Simulation summary

wurtzite GaN (P63mc), B on Ga's site next to interstitial N, charge +1, spin 1, about Cs symmetry, nucleus: Ga with 4 N at 1.93 to 1.96 Å, 4.27 Å from the atom with the most spin, mean of 2 alike | DD-PBE0 on HSE06 geometries | ⁶⁹Ga quadrupole coupling constant: 7.00 MHz | N↑ − N↓ in the atom's Voronoi cell: 0.008 electrons
InGaZnO4 (P2/m), Fe substitutional on Ga, Ga and Zn ordered in rows, charge +1, spin 2, about Cs symmetry, nucleus: Ga with 4 O at 1.87 to 1.91 Å, 3.1 Å from the atom with the most spin | HSE06 | ⁶⁹Ga quadrupole coupling constant: -12.7 MHz | η_Q: 0.46 | N↑ − N↓ in the atom's Voronoi cell: 0.004 electrons | net s-electron spin within the atom's projector augmented-wave sphere: 0.002 electrons | l = 1 component of the spin population in the atom's PAW sphere: 0.003 electrons